Computed values

formula; symmetry; system; lab value; theory; remark; ionization energy [eV]
zinc-blende GaN(110) surface; -; thickness t = 9.5 Å; "GaN (P63mc): ionisation energy 7.5 eV (p-type; sum of electron affinity and band gap)"; DFT (PBEsol); -; 5.85
MgHg4S5; R3m; (11-20) surface, 6.3 Å film; -; DFT (PBE); -; 5.70
2H-SnS2; -; freestanding sheet, number of layers: 2; SnS2 (P-3m1): ionisation energy 6.44 eV (single crystal, 300 K, slight surface contamination, possible band bending, XPS); PBEsol+D3(BJ); -; 6.73
thortveitite-type In2Si2O7(110) surface; -; thickness t = 10.5 Å; -; DFT (PBE); -; 7.24
hexagonal GaS; -; freestanding sheet, number of layers: 2; GaS (P63/mmc): ionisation energy 6.5 eV; r2SCAN+D4; -; 6.19
BiIn2Ag3O6(010) surface; C2/m, No. 12; thickness t = 5.1 Å; -; DFT (PBEsol); -; 4.90
TeO2; P212121; (010) surface, 9.9 Å film; -; DFT (PBE); -; 5.03
SnBaPCl; R3m, No. 160; freestanding sheet, number of layers: 2; -; DFT-LDA; doubtful; 4.00
tetragonal ZrO2(100) surface; -; thickness t = 9.0 Å; -; PBE+D2; -; 5.12
ordered GeS0.5Te0.5(010) surface; Cm, No. 8; thickness t = 11.9 Å; -; DFT (PBEsol); -; 4.80
ordered Zr0.5Ti0.5O2(010) surface; Pc, No. 7; thickness t = 5.0 Å; -; WC; -; 7.60
ordered In0.5Al0.5Sb(11-20) surface; R3m, No. 160; thickness t = 6.7 Å; -; DFT (PBEsol); -; 4.79